DFT results

With r²SCAN+SOC, we obtain for electrons in the conduction band of SrS₂ (I4/mcm) a peak thermoelectric power factor per relaxation time at room temperature for a thermopower magnitude of 100 μV/K or more of 26 ×10¹⁰ W/(m K² s). With r²SCAN+SOC, we obtain for electrons in the conduction band of Y₄C₃ (I4̄3d) (remark: The undoped crystal's own electrons and holes change the coefficient by 10 μV/K or more up to 10¹⁸ per cm³ at 900 K, and the second set's often at heavier doping and lower temperature too. Those values hang on the gap, and on giving electrons and holes the same relaxation time. r2SCAN usually makes a gap too narrow. HSE06 gives these bands a gap of 1.13 eV) a (PF/τ)_max (300 K) of 7.0 ×10¹⁰ W/(m K² s), a (PF/τ)_max (600 K) of 18 ×10¹⁰ W/(m K² s) and a (PF/τ)_max (900 K) of 30 ×10¹⁰ W/(m K² s). Calculations on holes in SmPdAs (P63mc) with r²SCAN+SOC (remark: The undoped crystal's own electrons and holes change the coefficient by 10 μV/K or more up to 10²⁰ per cm³ at 300 K, up to 10²⁰ at 600 K and up to 10²¹ at 900 K, and the second set's often at heavier doping and lower temperature too. Those values, of which some even have their sign reversed, hang on the overlap, and on giving electrons and holes the same relaxation time. r2SCAN can close a real gap. In the DFT code and without spin-orbit coupling, HSE06 gives these bands no gap) yield a (PF/τ)_max (300 K) of 3.1 ×10¹⁰ W/(m K² s), a (PF/τ)_max (600 K) of 7.1 ×10¹⁰ W/(m K² s) and a (PF/τ)_max (900 K) of 9.3 ×10¹⁰ W/(m K² s). With r²SCAN+SOC, we obtain for electrons in the conduction band of CuPt-ordered In₀.₅Ga₀.₅As (remark: The undoped crystal's own electrons and holes change the coefficient by 10 μV/K or more up to 10¹⁸ per cm³ at 600 K and up to 10¹⁹ at 900 K, and the second set's often at heavier doping and lower temperature too. Those values hang on the gap, and on giving electrons and holes the same relaxation time. r2SCAN usually makes a gap too narrow. HSE06 gives these bands a gap of 0.38 eV) a peak thermoelectric power factor per relaxation time at room temperature for a thermopower magnitude of 100 μV/K or more of 0.55 ×10¹⁰ W/(m K² s), a peak thermoelectric power factor per relaxation time at 600 K for a thermopower magnitude of 100 μV/K or more of 1.8 ×10¹⁰ W/(m K² s) and a peak thermoelectric power factor per relaxation time at 900 K for a thermopower magnitude of 100 μV/K or more of 5.0 ×10¹⁰ W/(m K² s). Calculations on free holes in Hf₃SiO₈ (P4̄3m) with r²SCAN+SOC (remark: The holes are so heavy that they may hop rather than move in bands, which the calculation assumes) yield a (PF/τ)_max (300 K) of 35 ×10¹⁰ W/(m K² s), a (PF/τ)_max (600 K) of 43 ×10¹⁰ W/(m K² s) and a (PF/τ)_max (900 K) of 44 ×10¹⁰ W/(m K² s). With r²SCAN+SOC, we obtain for electrons in the conduction band of double perovskite Ca₃TeO₆ a peak thermoelectric power factor per relaxation time at room temperature for a thermopower magnitude of 100 μV/K or more of 4.2 ×10¹⁰ W/(m K² s) and a peak thermoelectric power factor per relaxation time at 600 K for a thermopower magnitude of 100 μV/K or more of 18 ×10¹⁰ W/(m K² s). Calculations on electrons in the conduction band of chalcopyrite AlCuS₂ (I4̄2d) with HSE06+SOC yield a peak thermoelectric power factor per relaxation time at room temperature for a thermopower magnitude of 100 μV/K or more of 8.3 ×10¹⁰ W/(m K² s). With r²SCAN+SOC, we obtain for electrons in the conduction band of TlNaK₂F₆ (Fm3̄m) a (PF/τ)_max (300 K) of 3.5 ×10¹⁰ W/(m K² s), a (PF/τ)_max (600 K) of 9.3 ×10¹⁰ W/(m K² s) and a (PF/τ)_max (900 K) of 16 ×10¹⁰ W/(m K² s). With HSE06+SOC, we obtain for free holes in Pd₂As (Cmc2₁) a (PF/τ)_max (600 K) of 0.017 ×10¹⁰ W/(m K² s) and a (PF/τ)_max (900 K) of 0.80 ×10¹⁰ W/(m K² s). With HSE06+SOC, we obtain for free holes in Rb₃B₁₂H₁₂Br (R3̄m) a (PF/τ)_max (300 K) of 10 ×10¹⁰ W/(m K² s), a (PF/τ)_max (600 K) of 11 ×10¹⁰ W/(m K² s) and a (PF/τ)_max (900 K) of 10 ×10¹⁰ W/(m K² s). Calculations on electrons in the conduction band of InScSe₃ (Cmc2₁) with r²SCAN+SOC (remark: The undoped crystal's own electrons and holes change the coefficient by 10 μV/K or more up to 10¹⁸ per cm³ at 900 K, and the second set's often at heavier doping and lower temperature too. Those values hang on the gap, and on giving electrons and holes the same relaxation time. r2SCAN usually makes a gap too narrow. HSE06 gives these bands a gap of 1.29 eV) yield a (PF/τ)_max (300 K) of 13 ×10¹⁰ W/(m K² s), a (PF/τ)_max (600 K) of 26 ×10¹⁰ W/(m K² s) and a (PF/τ)_max (900 K) of 38 ×10¹⁰ W/(m K² s). Calculations on free holes in SrAs₃ (C2/m) with r²SCAN+SOC (remark: The undoped crystal's own electrons and holes change the coefficient by 10 μV/K or more up to 10²⁰ per cm³ at 300 K, up to 10²⁰ at 600 K and up to 10²⁰ at 900 K, and the second set's often at heavier doping and lower temperature too. Those values, of which some even have their sign reversed, hang on the overlap, and on giving electrons and holes the same relaxation time. r2SCAN can close a real gap) yield a (PF/τ)_max (300 K) of 2.4 ×10¹⁰ W/(m K² s), a (PF/τ)_max (600 K) of 6.7 ×10¹⁰ W/(m K² s) and a (PF/τ)_max (900 K) of 9.7 ×10¹⁰ W/(m K² s). With HSE06+SOC, we obtain for electrons in the conduction band of TaInMg₂O₆ (R3) a (PF/τ)_max (300 K) of 13 ×10¹⁰ W/(m K² s), a (PF/τ)_max (600 K) of 31 ×10¹⁰ W/(m K² s) and a (PF/τ)_max (900 K) of 41 ×10¹⁰ W/(m K² s). Calculations on electrons in the conduction band of SnCaSr₂Se₄ (P2/m) with HSE06+SOC yield a (PF/τ)_max (300 K) of 14 ×10¹⁰ W/(m K² s), a (PF/τ)_max (600 K) of 38 ×10¹⁰ W/(m K² s) and a (PF/τ)_max (900 K) of 65 ×10¹⁰ W/(m K² s). With HSE, we obtain for electrons in the conduction band of ordered Hf₀.₈₇₅Ti₀.₁₂₅O₂ (P1̄) (remark: The electrons are so heavy that they may hop rather than move in bands, which the calculation assumes) a (PF/τ)_max (300 K) of 1.4 ×10¹⁰ W/(m K² s), a (PF/τ)_max (600 K) of 1.3 ×10¹⁰ W/(m K² s) and a (PF/τ)_max (900 K) of 1.2 ×10¹⁰ W/(m K² s). With HSE06+SOC, we obtain for free holes in ZnAg₂SiS₄ (Pc) a (PF/τ)_max (300 K) of 9.2 ×10¹⁰ W/(m K² s), a (PF/τ)_max (600 K) of 23 ×10¹⁰ W/(m K² s) and a (PF/τ)_max (900 K) of 30 ×10¹⁰ W/(m K² s). With r²SCAN+SOC, we obtain for free holes in AgGeBO₄ (I4̄) a (PF/τ)_max (300 K) of 23 ×10¹⁰ W/(m K² s), a (PF/τ)_max (600 K) of 27 ×10¹⁰ W/(m K² s) and a (PF/τ)_max (900 K) of 24 ×10¹⁰ W/(m K² s). With HSE06+SOC, we obtain for electrons in the conduction band of ordered Mg₀.₂₅Hg₀.₇₅S (P4̄3m) a (PF/τ)_max (300 K) of 1.5 ×10¹⁰ W/(m K² s), a (PF/τ)_max (600 K) of 4.0 ×10¹⁰ W/(m K² s) and a (PF/τ)_max (900 K) of 7.3 ×10¹⁰ W/(m K² s). With HSE06+SOC, we obtain for free holes in SnInTe (R3̄m) a (PF/τ)_max (300 K) of 3.8 ×10¹⁰ W/(m K² s), a (PF/τ)_max (600 K) of 9.9 ×10¹⁰ W/(m K² s) and a (PF/τ)_max (900 K) of 16 ×10¹⁰ W/(m K² s). With r²SCAN+SOC, we obtain for holes in Sb8Se9S3 (P-1) (remark: The undoped crystal's own electrons and holes change the coefficient by 10 μV/K or more up to 10¹⁸ per cm³ at 900 K, and the second set's often at heavier doping and lower temperature too. Those values hang on the gap, and on giving electrons and holes the same relaxation time. r2SCAN usually makes a gap too narrow. In the DFT code and without spin-orbit coupling, HSE06 gives these bands a gap of 1.48 eV) a (PF/τ)_max (300 K) of 9.3 ×10¹⁰ W/(m K² s), a (PF/τ)_max (600 K) of 15 ×10¹⁰ W/(m K² s) and a (PF/τ)_max (900 K) of 18 ×10¹⁰ W/(m K² s). Calculations on electrons in the conduction band of SnCa₅S₆ (C2/m) with HSE06+SOC yield a (PF/τ)_max (300 K) of 11 ×10¹⁰ W/(m K² s), a (PF/τ)_max (600 K) of 29 ×10¹⁰ W/(m K² s) and a (PF/τ)_max (900 K) of 48 ×10¹⁰ W/(m K² s). Calculations on electrons in the conduction band of TaAgRb₂S₄ (Fddd) with r²SCAN+SOC yield a (PF/τ)_max (300 K) of 10 ×10¹⁰ W/(m K² s), a (PF/τ)_max (600 K) of 11 ×10¹⁰ W/(m K² s) and a (PF/τ)_max (900 K) of 12 ×10¹⁰ W/(m K² s). With HSE06+SOC, we obtain for free holes in Sn₃In₂S₇ (P2₁/m) a (PF/τ)_max (300 K) of 4.7 ×10¹⁰ W/(m K² s), a (PF/τ)_max (600 K) of 8.3 ×10¹⁰ W/(m K² s) and a (PF/τ)_max (900 K) of 12 ×10¹⁰ W/(m K² s). Calculations on electrons in the conduction band of SmLiGe (P6̄2m) with r²SCAN+SOC (remark: The undoped crystal's own electrons and holes change the coefficient by 10 μV/K or more up to 10¹⁹ per cm³ at 300 K, up to 10²⁰ at 600 K and up to 10²⁰ at 900 K, and the second set's often at heavier doping and lower temperature too. Those values hang on the overlap, and on giving electrons and holes the same relaxation time. r2SCAN can close a real gap. In the DFT code and without spin-orbit coupling, HSE06 gives these bands no gap) yield a (PF/τ)_max (300 K) of 6.0 ×10¹⁰ W/(m K² s), a (PF/τ)_max (600 K) of 11 ×10¹⁰ W/(m K² s) and a (PF/τ)_max (900 K) of 13 ×10¹⁰ W/(m K² s). Calculations on electrons in Tl2Te3 (C2/c) with r²SCAN+SOC (remark: The undoped crystal's own electrons and holes change the coefficient by 10 μV/K or more up to 10¹⁸ per cm³ at 600 K and up to 10¹⁹ at 900 K, and the second set's often at heavier doping and lower temperature too. Those values hang on the gap, and on giving electrons and holes the same relaxation time. r2SCAN usually makes a gap too narrow. HSE06 gives these bands a gap of 0.68 eV) yield a (PF/τ)_max (300 K) of 13 ×10¹⁰ W/(m K² s), a (PF/τ)_max (600 K) of 37 ×10¹⁰ W/(m K² s) and a (PF/τ)_max (900 K) of 56 ×10¹⁰ W/(m K² s). Calculations on electrons in ZnIn2SnO6 (R3) with r²SCAN+SOC yield a (PF/τ)_max (300 K) of 1.9 ×10¹⁰ W/(m K² s), a (PF/τ)_max (600 K) of 5.1 ×10¹⁰ W/(m K² s) and a (PF/τ)_max (900 K) of 9.3 ×10¹⁰ W/(m K² s). With HSE06+SOC, we obtain for electrons in the conduction band of MgSr₄Si₂N₆ (Fddd) a peak thermoelectric power factor per relaxation time at room temperature for a thermopower magnitude of 100 μV/K or more of 2.5 ×10¹⁰ W/(m K² s), a peak thermoelectric power factor per relaxation time at 600 K for a thermopower magnitude of 100 μV/K or more of 6.9 ×10¹⁰ W/(m K² s) and a peak thermoelectric power factor per relaxation time at 900 K for a thermopower magnitude of 100 μV/K or more of 15 ×10¹⁰ W/(m K² s). With HSE, we obtain for electrons in the conduction band of SmRbO₂ (R3̄m) a (PF/τ)_max (300 K) of 11 ×10¹⁰ W/(m K² s), a (PF/τ)_max (600 K) of 31 ×10¹⁰ W/(m K² s) and a (PF/τ)_max (900 K) of 58 ×10¹⁰ W/(m K² s). Calculations on electrons in NaCu3Te2 (R-3m) with r²SCAN+SOC (remark: The undoped crystal's own electrons and holes change the coefficient by 10 μV/K or more up to 10¹⁸ per cm³ at 600 K and up to 10¹⁹ at 900 K, and the second set's often at heavier doping and lower temperature too. Those values hang on the gap, and on giving electrons and holes the same relaxation time. r2SCAN usually makes a gap too narrow. HSE06 gives these bands a gap of 0.79 eV) yield a (PF/τ)_max (300 K) of 11 ×10¹⁰ W/(m K² s), a (PF/τ)_max (600 K) of 36 ×10¹⁰ W/(m K² s) and a (PF/τ)_max (900 K) of 67 ×10¹⁰ W/(m K² s). Calculations on electrons in the conduction band of cubic double perovskite WMgSr₂O₆ with r²SCAN+SOC yield a (PF/τ)_max (300 K) of 34 ×10¹⁰ W/(m K² s), a (PF/τ)_max (600 K) of 57 ×10¹⁰ W/(m K² s) and a (PF/τ)_max (900 K) of 66 ×10¹⁰ W/(m K² s). Calculations on electrons in the conduction band of AlInCa₂S₅ (Cmc2₁) with HSE06+SOC yield a (PF/τ)_max (300 K) of 12 ×10¹⁰ W/(m K² s), a (PF/τ)_max (600 K) of 26 ×10¹⁰ W/(m K² s) and a (PF/τ)_max (900 K) of 40 ×10¹⁰ W/(m K² s). With r²SCAN+SOC, we obtain for free holes in tetragonal GaAgS₂ a (PF/τ)_max (300 K) of 18 ×10¹⁰ W/(m K² s), a (PF/τ)_max (600 K) of 38 ×10¹⁰ W/(m K² s) and a (PF/τ)_max (900 K) of 47 ×10¹⁰ W/(m K² s).